Calculated properties

A neutral Hf vacancy in HfNi6Sn in P4/mmm, no. 123 (periodic cell with 32 atoms) was studied in r2SCAN meta-GGA, where its mean radial displacement of the defect's first coordination shell (positive outward) equals -0.086 angstrom and its maximum atomic displacement in the host lattice equals 0.094 angstrom.

Within r2SCAN meta-GGA, a neutral N vacancy (next to 3 Hf and 3 Ti) in Hf6TiC5N2 in Cm, no. 8 (periodic cell with 42 atoms) is found to have a mean radial displacement of the defect's first coordination shell (positive outward) of 0.117 angstrom and a maximum atomic displacement in the host lattice of 0.170 angstrom.

Within r2SCAN meta-GGA, a neutral S vacancy (site 1 of 6) in CdZn7S6Se2 in P1, no. 1 (periodic cell with 32 atoms) is found to have a mean radial displacement of the defect's first coordination shell (positive outward) of -0.133 angstrom and a maximum atomic displacement in the host lattice of 0.966 angstrom.

A neutral Mg vacancy (12-fold site) in Mg6CuGa2 in P-62m, no. 189 (periodic cell with 27 atoms) was studied in r2SCAN meta-GGA, where its mean radial displacement of the defect's first coordination shell (positive outward) equals -0.107 angstrom and its maximum atomic displacement in the host lattice equals 0.282 angstrom.

A neutral Sb vacancy (site 4 of 4) in In5Ga3As4Sb4 in P1 (32-atom cell) was studied in r2SCAN meta-GGA, where its mean radial displacement of the defect's first coordination shell (positive outward) equals -0.295 angstrom and its maximum atomic displacement in the host lattice equals 1.539 angstrom.

A neutral Cu vacancy in YPd8Cu4 in C2/m (26-atom cell) was studied in r2SCAN meta-GGA, where its mean radial displacement of the defect's first coordination shell (positive outward) equals -0.030 angstrom and its maximum atomic displacement in the host lattice equals 0.116 angstrom.

A neutral Pd vacancy (next to 3 Cu, 1 Ni and 8 Pd) in Pd6NiCu in C2/m (32-atom cell) was studied in r2SCAN meta-GGA, where its mean radial displacement of the defect's first coordination shell (positive outward) equals -0.047 angstrom and its maximum atomic displacement in the host lattice equals 0.102 angstrom.

A neutral In vacancy (10-fold site) in In10Sn4Bi in I4/m (30-atom cell) was studied in DFT (PBEsol), where its mean radial displacement of the defect's first coordination shell (positive outward) equals -0.074 angstrom and its maximum atomic displacement in the host lattice equals 0.271 angstrom.